Simulation summary

1. α-cristobalite SiO2(101) with 4.9 Q3 silanols (single Si-OH) per nm², reaction O-Zr(NMe2)3* + H2O + H2O → O-Zr(NMe2)2(OH)* + HNMe2 + H2O (co-reactant's ligand exchange; following O-H* + Zr(NMe2)4 → O-Zr(NMe2)3* + HNMe2; the grafted Zr is bonded to one O and one OH of the surface), 1.63 nm² simulation cell: r²SCAN+rVV10 transition-state interatomic distance of the H–O bond made in the reaction 1.43 angstrom, transition-state interatomic distance of the H–N bond made in the reaction 1.29 angstrom, transition-state interatomic distance of the Zr–O bond made in the reaction 2.21 angstrom, R(O-H) in the transition-state geometry, shorter of the two bonds broken 1.07 angstrom, TS bond length of the longer of the two O–H bonds that are cleaved 1.23 angstrom, d(Zr–N) at the TS (bond cleaved) 2.22 angstrom